Simulation summary

[HSE] MgRuCuZn (Pmmm), +2.4% (001) biaxial strain: theoretical band gap = 0.00 eV
[HSE] InGa₅P₂Sb₄ (P3m1), same cell size and shape as InGa₅P₂As₄: theoretical band gap = 0.00 eV
[PBEsol+SOC] HfRu₄Ge₃ (Pmmm): theoretical band gap = 0.00 eV
[evGW0@r2SCAN] GeC₂N₂Se₂ (P-1): theoretical band gap = 3.52 eV
[GGA-PBEsol] HfZrNbSb (I4/mmm): theoretical band gap = 0.00 eV
[HSE] GaIn₅N₃Sb₃ (Pmm2): theoretical band gap = 0.00 eV
[HSE] Ca₂NiN₂ (C2/m), ε = +1% along [010], all other strain components zero (remark: doubtful): theoretical band gap = 0.68 eV
[HSE06+D3(BJ)] Sc₆S₂Se₂Te₅ (C2/m): theoretical band gap = 1.16 eV